Computed values

When Ag3Cu3Sn2 (Pmm2) (-0.75% biaxial strain in the (001) plane) is calculated with PET-OMAD-S (machine-learned potential), the strain energy is 0.825 meV per atom and the ⟨σ$_∥$⟩ (tension positive) is -1.117 GPa. We ran LDA on TiSi (Cmmm, no. 65) (uniaxial [100] strain of +2%) (remark: doubtful) and found that its strain energy is 1.854 meV per atom. We ran r2SCAN on ordered In$_{0.75}$Ga$_{0.25}$As (R3m, no. 160) (biaxially strained by -0.8% in the (0001) plane) and found that its strain energy is 1.374 meV per atom and its ⟨σ$_∥$⟩ (tension positive) is -1.030 GPa. When Ta$_5$NbN$_3$ (Cm, no. 8) (biaxially strained by +1% in the (001) plane) is calculated with MACE-MPA-0 (machine-learned potential), the strain energy is 3.297 meV per atom and the ⟨σ$_∥$⟩ (tension positive) is 3.873 GPa.